Computed values

a free-standing (100) film of 8 cation layers cut from anatase (I41/amd) TiO2, 2×1 cell, with 4 H2O taken up on each face per 72 Å² cell
functional: LDA on r2SCAN+rVV10 geometries
remark: not checked against measurements; these methods wrongly put other TiO2 phases below rutile
energy relative to the bulk rutile (P42/mnm) phase and free H2O at 0 K: -106.2 meV per cation
energy of the crystal that it was cut from relative to the bulk rutile (P42/mnm) phase: -35.8 meV per cation